BaIr2P2 (I4/mmm), wavelength: 633, thickness: 10 by DFT (PBEsol) → chroma 8, flat-surface absorptance averaged over the solar spectrum 54 %, daylight transmission through a film of thickness 10 nm 38 %, width of the spectral range with hyperbolic behavior 0.00 eV
ZrAs2 (P4/nmm), wavelength: 633, thickness: 10 by r2SCAN meta-GGA → chroma 3, flat-surface absorptance averaged over the solar spectrum 45 %, daylight transmittance at a film thickness of 10 nm 20 %, width of the spectral range with hyperbolic behavior 0.26 eV, polarised reflectance contrast ΔR at 633 nm 13 points
YCdSi (P-6m2), wavelength: 633, thickness: 10 by r2SCAN meta-GGA → chroma 6, flat-surface absorptance averaged over the solar spectrum 52 %, daylight transmittance at a film thickness of 10 nm 25 %, width of the spectral range with hyperbolic behavior 0.00 eV, polarised reflectance contrast ΔR at 633 nm 4 points
KThSe4 (Cmmm), wavelength: 633, thickness: 10 by DFT (PBEsol) → chroma 10, flat-surface absorptance averaged over the solar spectrum 58 %, daylight transmittance at a film thickness of 10 nm 87 %, width of the spectral range with hyperbolic behavior 2.36 eV, polarised reflectance contrast ΔR at 633 nm 72 points